First-principles data

We ran LAK on r²SCAN geometries on a Ga atom (bonded to 4 O; to 5 O without the defect; 2.73 Å from the defect) at interstitial H (charge -1; as H on metal; nearest metals In at 1.7 Å, Zn at 2.5 Å, Ga at 2.7 Å, Ga at 2.7 Å and Ga at 3.6 Å) in a-InGaZnO4 (cooling rate 3 K/ps) (remark: such values missed their lab check; a learned potential made the glass; usually not the lowest form at this charge; includes a lasting rearrangement of the glass; the sign means little, as η is near 1) and found that its quadrupole coupling C_Q of ⁷¹Ga is 11.4 MHz.
When a Ga atom (bonded to 4 O at 1.82 to 1.91 Å) (the higher in coupling of 2 such) in a-Ga2O3 (defect-free, quenched sample 2) is calculated with LAK on r²SCAN geometries (remark: such values missed their lab check; a learned potential made the glass), the quadrupole coupling C_Q of ⁷¹Ga is 22.1 MHz.